At the DFT (r2SCAN) level, wurtzite GaN doped with 33.3% La on the cation sites (film orientation (0001), -3% biaxial strain, single quasi-random Ga₃₂La₁₆N₄₈ supercell, mono-domain) (remark: not checked against measurements) shows a stiffness matrix element C11 of 196 GPa, a stiffness matrix element C12 of 112 GPa, a stiffness matrix element C13 of 94 GPa, a stiffness matrix element C33 of 201 GPa and a stiffness matrix element C44 of 29 GPa.

At the DFT (LDA) level, polar orthorhombic (Pca21) ZrO2 with Se on 1.56% of the anion sites (zero stress, Zr₃₂O₆₃Se supercell, single domain, axis 1 ∥ long axis, axis 3 ∥ P (fluorite reference)) (remark: not checked against measurements) shows a stiffness matrix element C11 of 388 GPa, a stiffness matrix element C22 of 373 GPa, a stiffness matrix element C33 of 353 GPa, a stiffness matrix element C23 of 131 GPa, a stiffness matrix element C13 of 122 GPa and a stiffness matrix element C12 of 168 GPa.

According to DFT (PBEsol), polar orthorhombic (space group No. 29) HfO₂ with Ce on 6.25% of cation sites, the dopants arranged to fill adjacent cation planes normal to c in turn (zero stress, Hf₃₀Ce₂O₆₄ supercell, single domain, axis 1 ∥ long axis, axis 3 ∥ P (fluorite reference)) (remark: not checked against measurements) has a stiffness matrix element C11 of 377 GPa, a stiffness matrix element C22 of 391 GPa, a stiffness matrix element C33 of 379 GPa, a stiffness matrix element C23 of 133 GPa, a stiffness matrix element C13 of 118 GPa and a stiffness matrix element C12 of 153 GPa.

According to DFT (LDA), Pca2₁ Hf₀.₅Zr₀.₅O₂ with 6.25% La on cation sites, compensated by vacancies on 1.56% of O sites (ε_biax = +1%, (001) film, one Hf₁₅Zr₁₅La₂O₆₃ SQS, monodomain, axes: 1 long, 3 along P (P = 0 in fluorite)) (remark: not checked against measurements) has a stiffness matrix element C11 of 343 GPa, a stiffness matrix element C22 of 363 GPa, a stiffness matrix element C33 of 347 GPa, a stiffness matrix element C23 of 122 GPa, a stiffness matrix element C13 of 112 GPa and a stiffness matrix element C12 of 131 GPa.

At the DFT (PBEsol) level, wurtzite AlN co-doped with Ca (8.33% of cation sites) and Hf (8.33% of cation sites) (zero stress, one Al₄₀Ca₄Hf₄N₄₈ special quasirandom structure (SQS), single-domain) (remark: not checked against measurements) shows a stiffness matrix element C11 of 309 GPa, a stiffness matrix element C12 of 135 GPa, a stiffness matrix element C13 of 116 GPa, a stiffness matrix element C33 of 265 GPa and a stiffness matrix element C44 of 93 GPa.

At the r²SCAN+rVV10 level, wurtzite GaN co-doped with Sr (4.17% of cation sites) and Sn (4.17% of cation sites) (zero stress, one Ga₄₄Sr₂Sn₂N₄₈ special quasirandom structure (SQS), single-domain) (remark: not checked against measurements) shows a stiffness matrix element C11 of 328 GPa, a stiffness matrix element C12 of 131 GPa, a stiffness matrix element C13 of 101 GPa, a stiffness matrix element C33 of 354 GPa and a stiffness matrix element C44 of 86 GPa.

According to r²SCAN+rVV10, Pca2₁ HfO₂ with 6.25% Er on cation sites, compensated by vacancies on 1.56% of O sites (ε_biax = +2%, (111) film, one Hf₃₀Er₂O₆₃ SQS, monodomain, axes: 1 long, 3 along P (P = 0 in fluorite)) (remark: not checked against measurements) has a stiffness matrix element C11 of 309 GPa, a stiffness matrix element C22 of 379 GPa, a stiffness matrix element C33 of 379 GPa, a stiffness matrix element C23 of 114 GPa, a stiffness matrix element C13 of 82 GPa and a stiffness matrix element C12 of 111 GPa.

According to DFT (r2SCAN), wurtzite GaN doped with 16.7% La on the cation sites (film orientation (0001), +1% biaxial strain, single quasi-random Ga₄₀La₈N₄₈ supercell, mono-domain) (remark: not checked against measurements) has a stiffness matrix element C11 of 248 GPa, a stiffness matrix element C12 of 112 GPa, a stiffness matrix element C13 of 96 GPa, a stiffness matrix element C33 of 275 GPa and a stiffness matrix element C44 of 69 GPa.

According to DFT (PBEsol), ZrO₂ in space group Pca2₁ (No. 29) (ε_biax = +3%, (011) film, monodomain, axes: 1 long, 3 along P (P = 0 in fluorite)) (remark: not checked against measurements) has a stiffness matrix element C11 of 194 GPa, a stiffness matrix element C22 of 324 GPa, a stiffness matrix element C33 of 330 GPa, a stiffness matrix element C23 of 98 GPa, a stiffness matrix element C13 of 44 GPa and a stiffness matrix element C12 of 67 GPa.

At the DFT (PBEsol) level, vacancy-compensated, anion-doped Pca2₁ HfO₂ with N on 3.12% of anion sites and 1.56% of O sites empty (0% biaxially strained single-domain (111) film, Hf₃₂O₆₁N₂ cell, axes 1 and 3 along the long axis and the fluorite-referenced polarization, respectively) (remark: not checked against measurements) shows a stiffness matrix element C11 of 388 GPa, a stiffness matrix element C22 of 391 GPa, a stiffness matrix element C33 of 396 GPa, a stiffness matrix element C23 of 133 GPa, a stiffness matrix element C13 of 120 GPa and a stiffness matrix element C12 of 152 GPa.

At the r²SCAN+rVV10 level, polar orthorhombic (Pca21) HfO2 with Al on 12.5% of the cation sites and compensating vacancies on 3.12% of the O sites, with the dopants filling adjacent cation planes in turn, normal to the polar phase's b axis (stress-free, Hf28Al4O62 cell, single domain, axis 1 the long one and 3 along the polarization as counted from fluorite) (remark: not checked against measurements) shows a stiffness matrix element C11 of 356 GPa, a stiffness matrix element C22 of 378 GPa, a stiffness matrix element C33 of 362 GPa, a stiffness matrix element C23 of 122 GPa, a stiffness matrix element C13 of 105 GPa and a stiffness matrix element C12 of 137 GPa.

According to DFT (PBEsol), wurtzite GaN co-doped with Ca (8.33% of cation sites) and Si (8.33% of cation sites) (zero stress, one Ga₄₀Ca₄Si₄N₄₈ special quasirandom structure (SQS), single-domain) (remark: not checked against measurements) has a stiffness matrix element C11 of 303 GPa, a stiffness matrix element C12 of 120 GPa, a stiffness matrix element C13 of 100 GPa, a stiffness matrix element C33 of 324 GPa and a stiffness matrix element C44 of 79 GPa.